Computed values

Compound  System  Functional  Remark  TS energy referenced to the separated reactants, neutral site and gas-phase H2O [eV]
regular Si-N bond near the nitridated SiO2/4H-SiC interface on either polar face of 4H-SiC  1.2 Å into the 4H-SiC from interface 2, the C face, (000-1), of 4H-SiC against nitrided SiO2, total charge 0, reaction: among the atoms of Si-N + H2O, a step that breaks O-H and forms N-H and Si-O  r2SCAN meta-GGA  one path at one site in one model; a more direct path may be much lower; not checked against measurements  1.38